DFT results

When Na2O12Sc2Sn3Ti in R3 is calculated with r2SCAN, the energy of mixing from NaScTi2O6 and NaScSn2O6 in the R3 structure is 2.602 meV/atom.